Computed values

| crystal | case | theory | remark | result |
|---|---|---|---|---|
| two-step thermal ALD of molybdenum on Mo(110) (cyclopentadienylmolybdenum tricarbonyl hydride, then H₂O₂) | doses: 10 Pa for 2 s then 100 Pa for 10 s, with 5 s purges | a mean-field microkinetic model on r2SCAN+rVV10//rev-vdW-DF2 (worse than guessing on published processes) | this model missed its lab check; the model has no sink for the precursor's carbon, so any that stays limits growth; saturation is unsure, as dense layers rebuild the surface; self-limited growth, with solid MoO2 favoured | net Mo growth per cycle (300 °C) 4.7 atoms/nm²; net Mo growth per cycle (400 °C) 4.9 atoms/nm² |
| MoSi₂ growth on Si-terminated h-MoSi₂(101̄1) by thermal ALD with sequential MoF₆ and SiH₃Cl pulses | doses: 10 Pa for 2 s then 100 Pa for 10 s, with 5 s purges | a mean-field microkinetic model on rev-vdW-DF2 (worse than guessing on published processes) | this model missed its lab check; some by-products' volatility is assumed; saturation is unsure, as dense layers rebuild the surface; self-limited growth, off the film's composition; not yet steady | net Mo growth per cycle (200 °C) 0.20 atoms/nm²; net Si growth per cycle (200 °C) 0.00 atoms/nm² |
| thermal ALD of Mo3Si on Si-terminated Mo3Si(110) from MoF6, then SiH4, then H2 | doses: 10 Pa for 2 s then 100 Pa for 10 s then 100 Pa for 10 s, with 5 s purges | a mean-field microkinetic model on r2SCAN+rVV10//rev-vdW-DF2 (worse than guessing on published processes) | this model missed its lab check; some by-products' volatility is assumed; saturation is unsure, as dense layers rebuild the surface; self-limited growth, off the film's composition; the amount may depend on the film's assumed reach | net Mo growth per cycle (200 °C) 16 atoms/nm²; net Si growth per cycle (200 °C) 31 atoms/nm²; net Mo growth per cycle (300 °C) 13 atoms/nm²; net Si growth per cycle (300 °C) 26 atoms/nm²; net Mo growth per cycle (400 °C) 16 atoms/nm²; net Si growth per cycle (400 °C) 33 atoms/nm² |